DFT results

r2SCAN predicts that Mo4CrMn3 (P4/mmm) (+3% biaxial strain in the (001) plane, other dimensions held) (remark: doubtful) has a near-Fermi-level density of states (DOS, window half-width ≈ 0.2 eV) of 0.915 states/eV per atom, a spin polarization near the Fermi level of 37.17 %, a highest spin moment of any atom of 3.078 μB, an energy difference ΔE with respect to the unstrained lattice of 26.80 meV per atom and a ⟨σ_∥⟩ (tension positive) of 9.621 GPa.